First-principles data

Compound & Case & Functional & Remark & Fermi level, counted upwards from the conduction band minimum, at which the ion takes two electrons and parts into a neutral O vacancy and a distant ion (charge +1) [eV] \\
\hline
chlorine substituting for oxygen in amorphous indium gallium oxide with In:Ga = 1:5 & O site originally coordinated by three Ga at 1.91, 2.06 and 2.07 Å and one In at 2.33 Å & HSE06 (relaxed in HSE06) & a learned potential made the glass; not checked against measurements; one site in one model; includes a lasting rearrangement of the glass & 0.54 \\
substitutional F at the O site in amorphous InGaZnO$_{4}$ & local environment of the original O: three In–O bonds (2.06, 2.21, 2.24 Å), one Zn–O bond (2.16 Å) & HSE06 (relaxed in HSE06) & a learned potential made the glass; not checked against measurements; one site in one model & 0.23 \\
fluorine substituting for oxygen in amorphous indium gallium oxide with In:Ga = 2:1 & on a host O site, original nearest neighbours Ga (1.86 Å), Ga (1.94 Å) and In (2.26 Å) & DFT (r2SCAN) & a learned potential made the glass; not checked against measurements; one site in one model & 1.28 \\
chlorine incorporated in place of oxygen in an amorphous oxide of In, Ga and Zn in the atomic ratio 2:3:1 & on a host O site, original nearest neighbours Ga (1.84 Å), Ga (1.85 Å) and In (2.16 Å) & hybrid DFT (HSE06) & a learned potential made the glass; not checked against measurements; one site in one model & -0.04 \\